r2SCAN ΔSCF on r2SCAN+rVV10 geometries gives a Ga atom (bonded to 3 C, and to O of the surface) of intact adsorbed GaMe3 on bare α-Al2O3(0001) (coverage 0.73 per nm²) (remark: not checked against measurements; at best metastable, as a reacted form is lower) a Ga 2p3/2 binding energy shift relative to Ga bonded to 3 C in gas-phase trimethylgallium of -0.46 eV, an initial-state part of the Ga 2p3/2 shift (relative to Ga bonded to 3 C in gaseous GaMe3) of 0.57 eV and a final-state (screening) part of the Ga 2p3/2 shift (relative to Ga bonded to 3 C in gaseous GaMe3) of -1.03 eV.
PBEsol ΔSCF on r2SCAN+rVV10 geometries predicts that a surface Ga atom (bonded to 3 As, and to Cl of the adsorbate; 0.3 Å below the adsorbate-free surface's top heavy atom) beside the adsorbed product of the step HfCl4 → HfCl3* + Cl* on bare GaAs(110) (coverage 0.74 per nm²) (remark: its lab check passed, but had no case like this; the product may have lower forms) has a ΔEB(Ga 2p3/2) relative to the substrate line of 0.12 eV.
r2SCAN ΔSCF on r2SCAN+rVV10 geometries predicts that a Ga atom (bonded to 3 C, and to N of the surface) of intact adsorbed GaMe3 on AlN(0001) with 0.75 ML NH₂ and 0.25 ML NH₃ together capping every top Al atom (coverage 1.00 × 10¹⁴ cm⁻²) (remark: not checked against measurements; the slab has an unscreened polarization field) has a Ga 2p3/2 binding energy shift relative to Ga bonded to 3 C in gas-phase trimethylgallium of -2.72 eV, an initial-state part of the Ga 2p3/2 shift (relative to Ga bonded to 3 C in gaseous GaMe3) of -1.43 eV and a final-state (screening) part of the Ga 2p3/2 shift (relative to Ga bonded to 3 C in gaseous GaMe3) of -1.29 eV.
r2SCAN ΔSCF on r2SCAN+rVV10 geometries predicts that a surface Ga atom (bonded to 5 O; 1.8 Å below the surface's top heavy atom) of amorphous InGaZnO₄ with a surface OH density of 6.9 nm⁻² (remark: its lab check passed, but had no case like this; one small patch, and a learned potential made the glass; the surface is metastable, as it has a lower form) has a ΔEB(Ga 2p3/2) relative to the substrate line of 0.54 eV, an initial-state term of ΔEB(Ga 2p3/2) relative to the substrate line of 0.10 eV and a Ga 2p3/2 XPS shift due to final-state effects, measured from the substrate's own peak of 0.44 eV.
HSE06 ΔSCF on r2SCAN+rVV10 geometries gives a Ga atom (in C4H10Ga; bonded to 2 C, and to 2 O of the surface) of the adsorbed product of the step O-H* + GaEt3 → O-GaEt2* + C2H6 on hydroxylated wz-ZnO(0001) (5.6 μ-OH nm⁻²) (coverage 0.92 × 10¹⁴ cm⁻²) (remark: not checked against measurements; the slab has an unscreened polarization field; the product may have lower forms) a core-level Ga 2p3/2 binding-energy shift (relative to Ga bonded to 3 C in gaseous GaEt3) of -3.15 eV.
HSE06 ΔSCF on r2SCAN+rVV10 geometries gives a Ga atom (bonded to 3 F, and to O of the surface) of intact adsorbed GaF3 on (101) surface of α-cristobalite SiO₂ with a single-silanol density of 4.9 nm⁻² (coverage 0.61 × 10¹⁴ cm⁻²) (remark: not checked against measurements) a Ga 2p3/2 XPS peak shift in binding energy, referenced to Ga with 3 bonded F neighbours in GaF₃ vapour of -2.23 eV.
r2SCAN ΔSCF on r2SCAN+rVV10 geometries predicts that a surface Ga atom (bonded to 5 O, and to O of the adsorbate; 1.8 Å below the adsorbate-free surface's top heavy atom) beside the adsorbed product of the step O-H* + MoO2Cl2 → O-MoO2Cl* + HCl on hydroxylated β-Ga₂O₃(010) surface with 5.8 terminal and 5.8 bridging OH groups per nm² (coverage 0.73 × 10¹⁴ cm⁻²) (remark: its lab check passed, but had no case like this; the product may have lower forms) has a ΔEB(Ga 2p3/2) relative to the substrate line of 0.02 eV, an initial-state term of ΔEB(Ga 2p3/2) relative to the substrate line of -0.14 eV and a Ga 2p3/2 XPS shift due to final-state effects, measured from the substrate's own peak of 0.16 eV.
PBEsol ΔSCF on r2SCAN+rVV10 geometries gives a Ga atom (in C2H6Ga; bonded to 2 C, and to Si of the surface) of reacted GaMe3 (split into C2H6Ga (on Si) and CH3 (on Si)) on Si(100)-(2×1), with one H on each dimer atom (coverage 0.85 per nm²) (remark: not checked against measurements; other products may be lower) a Ga 2p3/2 binding energy shift relative to Ga bonded to 3 C in gas-phase trimethylgallium of -1.24 eV.
HSE06 ΔSCF on r2SCAN+rVV10 geometries predicts that a surface Ga atom (bonded to 3 N, and to Cl of the adsorbate; 0.1 Å below the adsorbate-free surface's top heavy atom) beside reacted SiH2Cl2 (split into ClH2Si (on Ga and N) and Cl (on Ga)) on bare GaN (101̄0) substrate (coverage 1.01 × 10¹⁴ cm⁻²) (remark: its lab check passed, but had no case like this; other products may be lower) has a ΔEB(Ga 2p3/2) relative to the substrate line of 0.47 eV.
r2SCAN ΔSCF on r2SCAN+rVV10 geometries predicts that a Ga atom (bonded to 3 C, and to O of the surface) of intact adsorbed GaMe3 on bare monoclinic HfO2(-111) (coverage 0.76 per nm²) (remark: not checked against measurements) has a Ga 2p3/2 binding energy shift relative to Ga bonded to 3 C in gas-phase trimethylgallium of -1.81 eV, an initial-state part of the Ga 2p3/2 shift (relative to Ga bonded to 3 C in gaseous GaMe3) of -0.56 eV and a final-state (screening) part of the Ga 2p3/2 shift (relative to Ga bonded to 3 C in gaseous GaMe3) of -1.25 eV.
PBEsol ΔSCF on r2SCAN+rVV10 geometries predicts that a Ga atom (in C2H6Ga; bonded to 2 C, and to 3 Ir of the surface) of the adsorbed product of the step GaMe3 → GaMe2* + Me* on Ir(111) (clean surface) (coverage 0.98 × 10¹⁴ cm⁻²) (remark: not checked against measurements; the product may have lower forms) has a core-level Ga 2p3/2 binding-energy shift (relative to Ga bonded to 3 C in gaseous GaMe3, after adding the adsorbate-free surface's work function) of -1.54 eV.
RPBE ΔSCF on r2SCAN+rVV10 geometries gives a Ga atom (bonded to 2 C and Cl) of gaseous chlorodimethylgallium (GaMe2Cl) (molecule in vacuo) (remark: its lab check passed, but lacked some of these elements) a Ga 2p3/2 binding energy shift relative to Ga bonded to 3 C in gas-phase trimethylgallium of 1.01 eV.